Simulation summary

crystal & symmetry & functional & volume per atom [Å3/atom] \\
\hline
trigonal BaCoOsO6 & P312, no. 149 & r²SCAN+U & 14 \\
orthorhombic Zr2ZnC & Cmcm, no. 63 & r2SCAN meta-GGA & 16 \\
orthorhombic ErNiGa & Pnma, no. 62 & r2SCAN meta-GGA & 17 \\
orthorhombic MgNbB4 & Immm, no. 71 & r2SCAN meta-GGA & 9 \\